Computed values

a-SiC:H with 42 at.% H (modeled as Si$_{40}$C$_{44}$H$_{60}$), one HF molecule, at one cell's lowest site, centred 2.49 Å from the nearest atom of the undisturbed glass, closest contact H to H 1.59 Å, at rest | r2SCAN+rVV10 (remark: the glass is a bond-switching model) | total Bader charge of the molecule -0.05 e | bond distance within the molecule 0.946 Å | maximum displacement magnitude among the glass matrix atoms 0.10 Å | strain energy E$_{strain}$ of the host glass 0.02 eV
amorphous oxide with a metal composition of In:Ga:Zn = 10:1:1, In atom (neighbours O at 2.04, 2.05 and 2.09 Å; nearest metal Ga at 3.31 Å; 1.66 Å from the defect) with the most spin in its sphere at an O vacancy (charge +1; the missing O was bonded to 3 In; nearest metals In at 1.7 Å, In at 2.2 Å, In at 2.3 Å, In at 3.2 Å and In at 3.6 Å) | DFT (r2SCAN) (remark: not checked against measurements; a learned potential made the glass; this method's Ga and In couplings were 30 to 70% too small in two measured radicals; the isotropic part lacks core polarization; this form is never the stable one in HSE06) | ¹¹⁵In isotropic hyperfine coupling constant 3409 MHz | smallest-magnitude principal value of the ¹¹⁵In hyperfine tensor 3309 MHz | ¹¹⁵In hyperfine interaction along the principal axis of second-strongest coupling 3311 MHz | principal value of A(¹¹⁵In) with the largest magnitude 3608 MHz
H interstitial in amorphous In-Ga-Zn-O (In:Ga:Zn = 1:1:4) | hybrid DFT (HSE06) (remark: a learned potential made the glass; not checked against measurements) | SD over sites of the lowest one-hop proton transfer barrier to another O, charge state +1 0.26 eV
CuInP2S6-type monolayer of CuInP2Se6 in its polar form, the polar form is taken with its dipole pointing up, in an applied vertical field D/ε0, positive upward, atoms held fixed, steps are vacuum above minus below, without the applied field's own drop | DFT-LDA (remark: not checked against measurements) | dipole potential step at E$_{ext}$ = 2 V/nm 1423.3 mV
methylated amorphous SiO2 (a model of SiOCH), with 2.8 Si-CH3 and 1.4 OH per nm², bis(acetylacetonato)dicarbonylruthenium adsorbed, 1.45 nm² cell | r2SCAN+rVV10 (remark: one patch of a glass that a learned potential made; the slab may have a lower form) | shortest O–H distance between the molecule and the surface (O in the molecule, H in the surface) 1.87 Å | net Bader charge of the adsorbed molecule 0.02 e
Pca21-phase HfO$_{2}$ doped with 12.5% Al and 6.25% Ge (cation-site basis) and containing 3.12% compensating O vacancies (O-site basis), stress-free, one quasi-random Hf26Al4Ge2O62 cell, single domain, axis 1 the long one and 3 along the polarization as counted from fluorite | hybrid DFT (HSE06) (remark: not checked against measurements; the polar phase is strongly distorted; uncertain, as one strain is very soft) | piezoelectric strain coefficient d$_{33}$ -1.5 pm/V | piezoelectric strain coefficient d$_{31}$ -5.9 pm/V | piezoelectric strain coefficient d$_{32}$ -0.7 pm/V | piezoelectric strain coefficient d$_{15}$ -16.8 pm/V | piezoelectric strain coefficient d$_{24}$ 1.3 pm/V
Sr-substituted polar orthorhombic ZrO$_{2}$ with Sr on 3.12% of cation sites and 1.56% of the O sites vacant to compensate it, (111) film at -3% biaxial strain, one quasi-random Zr31SrO63 cell, lowest unconstrained path found for polarization reversal in 32 formula units | HSE06 on r2SCAN+rVV10 geometries | computed energy gap (at the transition state) 5.14 eV
β-Si$_{3}$N$_{4}$(0001) with surface densities of 6.0 nm⁻² for NH$_{2}$ and 6.0 nm⁻² for NH, band of the rock of NH2 bonded to two Si (one mode per cell) at the reacting site after the step N-MoCl4* + NH3 → N-MoCl3(NH2)* + HCl (earlier: MoCl5 binds at N-H and loses Cl as HCl; one surface proton had also moved), 1.5 nm² cell | DFT (PBEsol) (remark: not checked against measurements; the product may have lower forms; less sure, as it couples to atoms that were held) | per-cell infrared absorption intensity for light polarized normal to the surface 1.6 km/mol